First-principles data

With r²SCAN on r²SCAN+rVV10 geometries, we obtain for the reaction Si-O + HF → Si-F + H-O of one molecule with one Si-O bond in organosilicate glass (SiCOH) with CH3/Si = 1 (Si₂₂C₂₂O₃₃H₆₆ model) (scission of one 1.64 Å bond chosen for its low-lying transition state, with 2 O and 2 C around the attacked silicon and 2 Si subtending 137° at the leaving oxygen) (remark: not checked against measurements; the glass is a bond-switching model) an energy of the molecule beside the bond before it reacts (relative to the free gas and the empty glass) of -0.38 eV.
With DFT-PBEsol, we obtain for monoclinic ZrO₂, space group P21/c, anion-doped with nitrogen (3.12% of anion sites) and containing 1.56% compensating oxygen vacancies (Zr₃₂O₆₁N₂ periodic cell, no epitaxial constraint, relaxed lattice) (remark: not checked against measurements) a shortest edge of the pseudocubic cell of 5.141 Å, a middle edge of the pseudocubic cell of 5.205 Å and a longest edge of the pseudocubic cell of 5.305 Å.
With r²SCAN molecular dynamics, we obtain for the recoil ejection of F from the surface of Si(100)-(2×1), with one Cl on each dimer atom, then modified (Cl replaced by F: 1.7 per nm²) (kick along the outward normal to the F atom, which has 1 F-Si bond to the surface and lies 0.44 Å below the highest atom, 1.18 nm² cell at 0 K, one trajectory after a recoil of 6.889 eV) a force pulling the F back (at 6.74 fs) of 4.05 eV/Å, a force pulling the F back (at 14.89 fs) of 3.12 eV/Å, a force pulling the F back (at 25.29 fs) of 1.97 eV/Å, a force pulling the F back (at 36.22 fs) of 1.16 eV/Å, a force pulling the F back (at 52.19 fs) of 0.46 eV/Å and a force pulling the F back (at 70.47 fs) of 0.21 eV/Å.
With r²SCAN on HSE06 geometries, we obtain for the Mg–vacancy complex (Mg_{Ga}–V_{Ga}) in gallium nitride (charge -1, spin 3/2, about C1 symmetry, nucleus: N with 3 Ga at 1.93 to 1.94 Å, 3.6 Å from the atom with the most spin) a quadrupole coupling eQVzz/h of ¹⁴N of 3.58 MHz and a net spin on the atom (in its Voronoi cell) of 0.774 electrons.
Calculations on AlH₂Cl adspecies on the Al termination of CuAl₂(001) (theta phase) with optB88-vdW//rev-vdW-DF2 (remark: the same calculation in rev-vdW-DF2 missed its lab check on binding energies) yield a harmonic free energy of adsorption at 10 Pa (200 °C) of -0.45 eV, a harmonic free energy of adsorption at 10 Pa (300 °C) of -0.19 eV and a harmonic free energy of adsorption at 10 Pa (400 °C) of 0.06 eV.
Calculations on the gas-phase reaction Al(CH3CH(CH3)O)(CH3)2 + Si(O)(OSiH3)3 → Al(CH3CH(CH2)O)(CH3)2 + Si(OH)(OSiH3)3 (second reactant: a molecular model of a non-bridging oxygen, which is an Si-O radical; surface modeled: silica) with ωB97X-D3(BJ) yield an activation entropy at 298 K and 1 bar (from separated reactants, doublet path) of -260.9 J/(mol K) and a zero-point contribution to the activation enthalpy (from separated reactants, doublet path) of -9.6 kJ/mol.
Calculations on Y4PdGa12 in Im-3m (r2SCAN structure) with r²SCAN + Boltzmann transport with a constant mean free path (remark: this method missed its lab check; the bands' parts of the mean Hall coefficient nearly cancel, so unequal scattering could change even its sign) yield an apparent carrier density from the size of the mean Hall coefficient at 295 K of 0.875 ×10²² cm⁻³ and a Hall mobility at 295 K per nm of mean free path of 2.75 cm²/(V s).
Calculations on MoO₂Cl₂* → MoO₂Cl* + Cl* on the Mo/N-terminated β-Mo₂N(001) surface with RPBE//rev-vdW-DF2 (remark: it probably has a faster way to split) yield an activation barrier from the adsorbed reactant of 0.36 eV and an energy of the transition state relative to the gas-phase reactant of -3.23 eV.
Calculations on rutile TiO2 with 1 Hf for Ti in 8 formula units ((110) film clamped to the lattice of MoO2, space group Cm, the ideal rutile cell's axes a ≤ b) with r²SCAN+rVV10 (remark: not checked against measurements; for one orientation of the dopants; undoped rutile TiO2 comes out much too soft; includes local shifts around the defects) yield a mean polar displacement of Ti along a of 0.032 Å, a mean polar displacement of Ti along b of 0.032 Å and a mean polar displacement of Ti along c of 0.001 Å.
Calculations on the aqueous conversion of [Fe(C6H5O7)(H2O)3]⁻ (octahedral, quintet, ligand bound by 1 alcohol OH and 2 carboxyl O, protonated at coordinated alcohol O) to [Fe(C6H5O7)(H2O)4]⁻ (octahedral, quintet, ligand bound by 2 carboxyl O, protonated at alcohol O) (balanced by liquid water; ligand, in any protonation state: citrate) with LC-ωPBE-D3(BJ)/SMD//B3LYP-D4 with no outer waters (remark: not checked against measurements) yield a standard Gibbs energy change at 25 °C of 49.5 kJ/mol.
With r²SCAN+rVV10, we obtain for F/O/Mo(110) (14.3 F nm⁻² adsorbed after ½ ML O in threefold hollows with 2×1 order) (surface area of 1.12 nm² per cell) (remark: a rebuilt layer, which a real surface needn't reach; from a provisional projection) a mean F-Mo ICOHP (added F bonded to 2 Mo) of -3.03 eV and a mean F-Mo bond order ICOBI (added F bonded to 2 Mo) of 0.34.
With DFT-r2SCAN, we obtain for wurtzite GaN co-doped with Mg (12.5% of cation sites) and Si (12.5% of cation sites) (0 GPa, Ga₃₆Mg₆Si₆N₄₈ quasirandom supercell, single configuration) (remark: not checked against measurements) a lattice constant a of 3.175 Å and a lattice constant c of 5.152 Å.